| crystal | case | theory | remark | result |
|---|---|---|---|---|
| wurtzite AlN with Ge on 18.8% of the cation sites and compensating vacancies on 6.25% of the cation sites | stress-free, one quasi-random Al36Ge9N48 cell, single domain | GGA-PBEsol | not checked against measurements | elastic constant C11 328 GPa; elastic constant C12 116 GPa; elastic constant C13 93 GPa; elastic constant C33 310 GPa; elastic constant C44 97 GPa |
| platinum (111) surface with adsorbed NO | periodic surface cell of 1.29 square nanometres | harmonic free energies on optB88-vdW//rev-vdW-DF2 | rough, and ignores reactions | equilibrium coverage (200 °C, under 10 Pa of NO) 9.3 per nm²; equilibrium coverage (300 °C, under 10 Pa of NO) 4.7 per nm²; equilibrium coverage (400 °C, under 10 Pa of NO) 2.3 per nm² |